Calculated properties

[r2SCAN] LiTiO(PO4) (P-1): elastic stiffness C45 = -1.4 GPa, elastic stiffness C46 = -9.5 GPa, elastic stiffness C56 = -5.6 GPa
[r2SCAN] CaAg2TiF8 (P2/m): elastic stiffness C11 = 22.1 GPa, elastic stiffness C12 = 24.4 GPa, elastic stiffness C13 = 22.2 GPa, elastic stiffness C22 = 96.0 GPa, elastic stiffness C23 = 28.4 GPa, elastic stiffness C33 = 50.9 GPa